r2SCAN meta-GGA run on RuNi3Sr2Ge4 in #21 finished: average distance d_avg from Ni to the 4 nearest atoms = 2.363 Å